Calculated properties

Calculations on the point defect Si_In (site 2 of 2) in Al₃In₂Sc₂N₇ (space group R3m, #160) (25% Si) with r²SCAN yield an average of the 6 shortest interatomic distances from the doping site of 2.062 Å and an atomic volume change ΔΩ/Ω0 of -0.052 %.
Calculations on Sr substituting for Na in NaLi2F3 (space group P21/m) (1 in 4) with PBEsol yield an average of the 6 shortest interatomic distances from the doping site of 2.390 Å and an atomic volume change ΔΩ/Ω0 of 20.05 %.
With PBEsol, we obtain for the point defect Si_Bi (site 1 of 2) in ScRuBi₂O₆ (space group R3, #146) (1 in 6) an average of the 6 shortest interatomic distances from the doping site of 1.856 Å and an atomic volume change ΔΩ/Ω0 of -3.006 %.